{"compound": "cubic carborundum", "space_group": "F-43m, cubic", "system": "Mg_Si at the C core of the 90° Shockley partial dislocation, Burgers vector 1/6⟨112⟩, line along ⟨110⟩, glide plane (111), core structure: glide set, with the double-period reconstruction, one defect per 12.3 Å of line", "method": "r2SCAN", "distance from Mg to its nearest atom (in the bulk, charge -1) [Å]": 2.06, "Löwdin charge of Mg (in the bulk, charge -1) [e]": 1.55, "Hirshfeld moment of Mg (in the bulk, charge -1) [μB]": 0.06}